Calculated properties

Ba₃MgMo₂O₉ in C2 by r2SCAN+U → electrons per atom (filled shells, Ba 5p) 5.9, band centre from the valence band top (filled shells, Ba 5p) -11.91 eV, electrons per atom (filled shells, Mo 4d) 3.5, band centre from the valence band top (filled shells, Mo 4d) -4.89 eV, electrons per atom (filled shells, O 2p) 5.1, band centre from the valence band top (filled shells, O 2p) -3.62 eV
Ta₂NiAs in Amm2 by r2SCAN → electrons per atom (filled shells, As 4p) 3.7, band centre from the Fermi level (filled shells, As 4p) -5.41 eV
CsCoHP₃O₁₀ in C2 by r2SCAN+U → electrons per atom (filled shells, P 3p) 1.1, band centre from the valence band top (filled shells, P 3p) -5.50 eV, electrons per atom (filled shells, O 2p) 5.0, band centre from the valence band top (filled shells, O 2p) -3.00 eV
Sr₂ZnSbP in P2₁/m by r2SCAN+rVV10 → electrons per atom (filled shells, P 3p) 4.9, band centre from the valence band top (filled shells, P 3p) -1.81 eV
K₂Sc₂NpS₆ in C2/m by r2SCAN+rVV10 → electrons per atom (filled shells, K 3p) 6.0, band centre from the valence band top (filled shells, K 3p) -13.27 eV, electrons per atom (filled shells, Sc 3d) 1.6, electrons per atom (filled shells, Np 6d) 2.4, electrons per atom (filled shells, Np 5f) 3.9, band centre from the valence band top (filled shells, Np 5f) -0.54 eV
Sc₃Ni₂In₄ in P-6 by r2SCAN → electrons per atom (filled shells, In 5p) 2.4, band centre from the Fermi level (filled shells, In 5p) -2.96 eV
BaSr₇Co₂Fe₆O₂₄ in Amm2 by r2SCAN+U → electrons per atom (filled shells, Ba 5p) 5.9, band centre from the Fermi level (filled shells, Ba 5p) -10.14 eV, electrons per atom (filled shells, Co 3d) 6.7, band centre from the Fermi level (filled shells, Co 3d) -5.25 eV, electrons per atom (filled shells, Fe 3d) 5.6, band centre from the Fermi level (filled shells, Fe 3d) -5.92 eV
Ca₃Pd₂Au in Cmmm by r2SCAN → electrons per atom (filled shells, Pd 4d) 9.7, band centre from the Fermi level (filled shells, Pd 4d) -2.75 eV, electrons per atom (filled shells, Au 5d) 9.8, band centre from the Fermi level (filled shells, Au 5d) -4.86 eV
Rb₂K₂OsO₄ in C2/m by r2SCAN → electrons per atom (filled shells, O 2p) 5.1, band centre from the valence band top (filled shells, O 2p) -3.38 eV
Pt₈Cu₂Ga in C2/m by r2SCAN → electrons per atom (filled shells, Pt 5d) 9.0, band centre from the Fermi level (filled shells, Pt 5d) -3.41 eV, electrons per atom (filled shells, Cu 3d) 9.7, band centre from the Fermi level (filled shells, Cu 3d) -2.35 eV, electrons per atom (filled shells, Ga 4s) 1.2, band centre from the Fermi level (filled shells, Ga 4s) -7.80 eV
C₃₆H₃₄O₂ in P-1 by r2SCAN+rVV10 → electrons per atom (filled shells, C 2p) 2.8, band centre from the valence band top (filled shells, C 2p) -5.36 eV, electrons per atom (filled shells, H 1s) 0.7, band centre from the valence band top (filled shells, H 1s) -6.10 eV, electrons per atom (filled shells, O 2p) 4.2, band centre from the valence band top (filled shells, O 2p) -5.26 eV
Ca₂TaWO₆ in R3 by r2SCAN+U → electrons per atom (filled shells, Ta 5d) 2.4, band centre from the valence band top (filled shells, Ta 5d) -5.89 eV, electrons per atom (filled shells, W 5d) 4.0, band centre from the valence band top (filled shells, W 5d) -3.12 eV, electrons per atom (filled shells, O 2p) 5.1, band centre from the valence band top (filled shells, O 2p) -4.53 eV
NiPt₂ in Cmcm by r2SCAN → electrons per atom (filled shells, Ni 3d) 8.7, band centre from the Fermi level (filled shells, Ni 3d) -2.10 eV, electrons per atom (filled shells, Pt 5d) 9.0, band centre from the Fermi level (filled shells, Pt 5d) -3.64 eV
CaAg₆Ga₄ in P-6m2 by r2SCAN → electrons per atom (filled shells, Ag 4d) 9.8, band centre from the Fermi level (filled shells, Ag 4d) -5.35 eV, electrons per atom (filled shells, Ga 4s) 1.4, band centre from the Fermi level (filled shells, Ga 4s) -6.52 eV, electrons per atom (filled shells, Ga 4p) 2.6, band centre from the Fermi level (filled shells, Ga 4p) -3.13 eV
Ba₂Ca₃Sb₄ in P2₁/c by r2SCAN+rVV10 → electrons per atom (filled shells, Ba 5p) 6.0, band centre from the valence band top (filled shells, Ba 5p) -13.72 eV, electrons per atom (filled shells, Sb 5s) 1.8, band centre from the valence band top (filled shells, Sb 5s) -8.52 eV, electrons per atom (filled shells, Sb 5p) 4.7, band centre from the valence band top (filled shells, Sb 5p) -1.70 eV
AgZn₂PuO₆ in P1 by r2SCAN+U → electrons per atom (filled shells, Ag 4d) 9.4, band centre from the valence band top (filled shells, Ag 4d) -3.41 eV, electrons per atom (filled shells, Zn 3d) 9.9, band centre from the valence band top (filled shells, Zn 3d) -5.38 eV, electrons per atom (filled shells, Pu 6d) 1.6, band centre from the valence band top (filled shells, Pu 6d) -4.59 eV